Calculated properties

Formula, Symmetry, Case, Functional, Remark, Result
In3GaAl8As12, Cm, -, LDA, -, direction-averaged hole mass mh (harmonic mean) 0.173 m0
UO2F2, R-3m, "2D form, thickness 1 layer", r²SCAN+D3(BJ), -, direction-averaged hole mass mh (harmonic mean) 4.201 m0
NaSbSe2, C2/m, -, r²SCAN, doubtful, direction-averaged hole mass mh (harmonic mean) 0.900 m0
Y2BiCu3O6, C2/m, -, GGA-PBEsol, doubtful, direction-averaged hole mass mh (harmonic mean) 1.775 m0
ordered Hf0.25Zr0.75Se2, R-3m, "2D form, 2 layers thick", rVV10, -, direction-averaged hole mass mh (harmonic mean) 0.183 m0
Pb8Cd2Te3SSe6, Pm, -, GAM, -, direction-averaged hole mass mh (harmonic mean) 0.236 m0
Lu2TlF7, Cmmm, -, GGA-PBEsol, doubtful, direction-averaged hole mass mh (harmonic mean) 4.805 m0
SbSe2, C2/m, "2D form, 2 layers thick", rev-vdW-DF2, -, direction-averaged hole mass mh (harmonic mean) 0.514 m0
H3CdSI3, P1, -, r²SCAN+rVV10, doubtful, direction-averaged hole mass mh (harmonic mean) 0.983 m0
LaNiO6I, P312, -, r²SCAN, doubtful, direction-averaged hole mass mh (harmonic mean) 3.954 m0
CoAsO4, Imma, -, GGA-PBEsol, doubtful, direction-averaged hole mass mh (harmonic mean) 3.630 m0
Al5As3PSb, Cm, -, r²SCAN, -, direction-averaged hole mass mh (harmonic mean) 0.345 m0; GH 43.40 GPa; VRH-averaged elastic modulus E 108.9 GPa; enthalpy of mixing ΔH_mix from the Imm2 end members Al5As4Sb and Al5P4Sb 2.212 meV atom⁻¹; Poisson's ratio (Voigt–Reuss–Hill average) 0.254; calculated Vickers hardness (empirical relation) 6.553 GPa
LiAg3Lu4Te8, P-3m1, -, SCAN+rVV10, -, direction-averaged hole mass mh (harmonic mean) 0.216 m0; enthalpy of mixing ΔH_mix from the P-3m1 end members LiLuTe2 and AgLuTe2 1.992 meV atom⁻¹
ordered ZnS0.25Te0.75, I-42m, -, r²SCAN, -, direction-averaged hole mass mh (harmonic mean) 0.267 m0
AgBi2S3F, P21/m, -, GGA-PBEsol, doubtful, direction-averaged hole mass mh (harmonic mean) 0.497 m0
CsPSSe2, Immm, -, r²SCAN, -, direction-averaged hole mass mh (harmonic mean) 1.005 m0
Hf3SnO8, P2, -, TPSS, doubtful, direction-averaged hole mass mh (harmonic mean) 2.233 m0
K2CdSnS4, I-42m, -, TASK, -, direction-averaged hole mass mh (harmonic mean) 1.296 m0
AlPS4, C2/m, "sheet, 1 layer", BLYP+D3, -, direction-averaged hole mass mh (harmonic mean) 1.164 m0
Tl2SeI4, I4/mmm, -, GGA-PBEsol, -, direction-averaged hole mass mh (harmonic mean) 0.582 m0; GH 7.24 GPa; VRH-averaged elastic modulus E 18.54 GPa; C11 29.66 GPa; C12 8.21 GPa
Li3NbO4, Pmn21, -, r²SCAN, doubtful, direction-averaged hole mass mh (harmonic mean) 3.663 m0
Li2NbO3, C2/m, -, BEEF-vdW, -, direction-averaged hole mass mh (harmonic mean) 1.918 m0
Cd5SeS2Te2, Cm, -, GGA-PBEsol, doubtful: the gap is so narrow that the bands may be inverted, direction-averaged hole mass mh (harmonic mean) 0.413 m0
SnBiSbTe4, P2/m, -, rVV10, doubtful: the gap is so narrow that the bands may be inverted, direction-averaged hole mass mh (harmonic mean) 0.078 m0